First-principles data

Task: estimate the LAK result for Pd5AgP (space group P4/mmm) (remark: not checked against measurements).
Answer: ballistic conductance per area (across the (001) plane) 0.577 ×10¹⁵ S/m², ballistic conductance per area (across the (100) plane) 0.519 ×10¹⁵ S/m², ballistic conductance per area (across the (110) plane) 0.557 ×10¹⁵ S/m², ballistic conductance per area (across the (101) plane) 0.545 ×10¹⁵ S/m², ballistic conductance per area (across the (111) plane) 0.555 ×10¹⁵ S/m² and ballistic conductance per area (mean over all planes) 0.553 ×10¹⁵ S/m²

Q: What does r2SCAN with spin–orbit coupling give for La2CuGe6 (space group Amm2, #38) (r2SCAN-optimized geometry with lattice parameters b < a < c)?
A: The ballistic conductance per area (across the (001) plane) is 0.180 ×10¹⁵ S/m², the ballistic conductance per area (across the (100) plane) is 0.325 ×10¹⁵ S/m², the ballistic conductance per area (across the (010) plane) is 0.357 ×10¹⁵ S/m², the ballistic conductance per area (across the (110) plane) is 0.321 ×10¹⁵ S/m², the ballistic conductance per area (across the (101) plane) is 0.322 ×10¹⁵ S/m² and the ballistic conductance per area (across the (011) plane) is 0.353 ×10¹⁵ S/m².

Task: estimate the r2SCAN result for Ca3Ag2Al7 (space group R-3m, #166) (geometry optimized at the r²SCAN level).
Answer: ballistic conductance per area (across the (0001) plane) 0.322 ×10¹⁵ S/m², ballistic conductance per area (across the (10-10) plane) 0.510 ×10¹⁵ S/m², ballistic conductance per area (across the (11-20) plane) 0.524 ×10¹⁵ S/m² and ballistic conductance per area (across the (10-11) plane) 0.505 ×10¹⁵ S/m²

Q: What does r2SCAN with spin–orbit coupling give for Y2Cu2In (space group P4/mbm) (r2SCAN structure)?
A: The ballistic conductance per area (across the (001) plane) is 0.648 ×10¹⁵ S/m², the ballistic conductance per area (across the (100) plane) is 0.445 ×10¹⁵ S/m², the ballistic conductance per area (across the (110) plane) is 0.422 ×10¹⁵ S/m², the ballistic conductance per area (across the (101) plane) is 0.658 ×10¹⁵ S/m² and the ballistic conductance per area (across the (111) plane) is 0.642 ×10¹⁵ S/m².